DFT results

Crystal & Space group & System & Theory & Remark & Top optical phonon [cm-1] \\
\hline
cubic LiNbIrIn & F4̄3m, #216 & - & r2SCAN meta-GGA & without LO-TO splitting & 404 \\
orthorhombic ScPtNiCu & Pmmm, #47 & - & PET-OMat-S (machine-learned potential) & without LO-TO splitting & 263 \\
orthorhombic Cu₃BiO₆ & Cmmm, #65 & - & SevenNet-l3i5 (machine-learned potential) & without LO-TO splitting & 565 \\
orthorhombic Ba₃SnTe₄ & Pmm2, #25 & - & DFT (PBEsol) & without LO-TO splitting & 127 \\
NiAg6 & R-3m & - & PET-OMat-S (machine-learned potential) & without LO-TO splitting & 163 \\
LaRuAuGa2 & P4/nmm & - & MACE-MPA-0 (machine-learned potential) & doubtful: it relaxed to a cell whose proportions differ from the given one's by over 8%; without LO-TO splitting & 250 \\
cubic lithium gallium nitride & Ia3̄, #206 & -1% biaxial strain in the (110) plane & DFT (PBEsol) & without LO-TO splitting & 753 \\
trigonal Fe₈PtNi & P3m1, #156 & - & PET-OMat-S (machine-learned potential) & without LO-TO splitting & 282 \\
orthorhombic Cs₂K₂ZrSe₄ & C222, #21 & - & DFT (PBEsol) & without LO-TO splitting & 277 \\
tetragonal Gd₂MnIr₄As₃ & P4̄m2, #115 & - & DFT (PBEsol) & without LO-TO splitting & 314 \\
tetragonal Hf₂Co & I4/mcm, #140 & - & DFT (PBEsol) & without LO-TO splitting & 227 \\
Ca2Ni4AgP3 & P-4m2 & - & DFT (PBEsol) & without LO-TO splitting & 394 \\